{"compound": "Nb₄Ru", "space_group": "#166", "method": "PET-OMAD-S (machine-learned potential)", "Voigt–Reuss–Hill shear modulus [GPa]": 65.35, "Hill Young's modulus E_H [GPa]": 175.6, "stiffness matrix element C11 [GPa]": 267.4, "stiffness matrix element C12 [GPa]": 143.9, "stiffness matrix element C13 [GPa]": 151.6, "stiffness matrix element C33 [GPa]": 258.7}
{"compound": "Ta₂W₅Mo", "space_group": "#55", "system": "neutral V_W (site 2 of 3), 32 atoms/cell", "method": "r²SCAN", "average nearest-neighbor outward relaxation at the defect site [angstrom]": -0.025, "maximum displacement of a host atom from its unrelaxed position [angstrom]": 0.032}
{"compound": "RaMoF₆", "space_group": "#166", "system": "O_F, sublattice concentration 1/18", "method": "HSE", "remark": "doubtful: the cells may differ in a second way, such as a distortion that only some of them made, so their differences needn't come from the stated change", "calculated largest E_g near the Fermi energy [eV]": 3.320, "calculated occupied-unoccupied gap [eV]": 2.263}
{"compound": "wurtzite AlN", "space_group": "#186", "system": "Pt_Al, sublattice concentration 1/36", "method": "r²SCAN", "a-axis length [angstrom]": 3.115, "lattice parameter c [angstrom]": 5.005, "mean distance between the dopant and its 4 nearest neighbours [angstrom]": 2.103, "ΔV/V (per-atom volumes) [%]": 1.053}
{"compound": "rhombohedral BiAlO₃", "system": "Rh_Bi, sublattice concentration 1/8", "method": "r²SCAN", "calculated largest E_g near the Fermi energy [eV]": 2.149, "calculated occupied-unoccupied gap [eV]": 2.149}
{"compound": "LaCuO₃", "space_group": "#167", "system": "As_Cu, 25% As doping", "method": "r²SCAN", "density of states within about 0.4 eV of the Fermi energy [states/eV per atom]": 0.244}
{"compound": "MoSSe", "system": "Sb_Se in a sheet, sublattice concentration 1/12", "method": "r²SCAN", "a-axis length [angstrom]": 3.241, "lattice parameter b [angstrom]": 5.639, "thickness between the outermost atoms [angstrom]": 3.712, "mean distance between the dopant and its 3 nearest neighbours [angstrom]": 2.794, "change in the in-plane area per atom [%]": -0.011}
{"compound": "LuCuSi", "space_group": "#194", "system": "Y_Lu, sublattice concentration 1/8", "method": "r²SCAN", "ΔE_sub [eV]": -0.12}
{"compound": "scheelite-type CaMoO₄", "system": "Ta_Mo, sublattice concentration 1/8", "method": "r2SCANh", "total spin moment per cell [μB]": 1}
{"compound": "MgHfSb", "space_group": "#129", "method": "HSE12", "density of states within about 0.2 eV of the Fermi energy [states/eV per atom]": 0.182}
{"compound": "(110) ScAuAg surface", "space_group": "#107", "system": "5.0-Å-thick slab", "method": "r²SCAN", "surface energy σ [J/m^2]": 1.17}
{"compound": "Li2PbGeSe4", "space_group": "I-42m", "system": "neutral Pb-on-Se antisite, 32-atom cell", "method": "DD-RSH-CAM", "calculated largest E_g near the Fermi energy [eV]": 0.672, "calculated occupied-unoccupied gap [eV]": 0.672}